Computed values

Hf3VS8 (P2/m), Nb substituting for Hf (site 1 of 3), 1 out of 6 by TM (remark: doubtful: it includes the strain energy of another functional's geometry) -> substitution energy 1.8 eV
InGaAl4As6 (P3m1), neutral vacant As site (site 3 of 6), 48 atoms per supercell, pure elements as reference by DFT-HSE06 (remark: doubtful: it includes the strain energy of another functional's geometry) -> formation energy 4.4 eV